Calculated properties

[hybrid DFT (HSE06)] w-aluminum nitride, vacant N site neighboring Si substituting for Al, charge -3, spin 1/2, about Cs symmetry, nucleus: Al with 4 N at 1.83 to 2.03 Å, 2.77 Å from the atom with the most spin (remark: the isotropic part lacks core polarization): ²⁷Al isotropic hyperfine coupling constant = -5.60 MHz, b(²⁷Al) = (A∥ − A_iso)/2 = 0.17 MHz
[DD-PBE0 on HSE06 geometries] α-alumina (#167), vacant O site neighboring Ga substituting for Al, charge +1, spin 1/2, about C1 symmetry, nucleus: Al with 5 O at 1.83 to 1.94 Å, 3.3 Å from the atom with the most spin (remark: this charge is never the stable one; the isotropic part lacks core polarization): ²⁷Al isotropic hyperfine coupling constant = 66.5 MHz, b(²⁷Al) = (A∥ − A_iso)/2 = 8.27 MHz